First-principles data

| Crystal | Case | Method | Remark | Surface binding energy of the solute relative to a substitutional site in bulk Cu, negative for binding, at the most stable site on either fracture surface [eV] |
|---|---|---|---|---|
| Si at the Σ13 (320)[001] symmetric tilt grain boundary in fcc Cu | area per solute atom of 0.69 nm² | r²SCAN | not checked against measurements | -0.46 |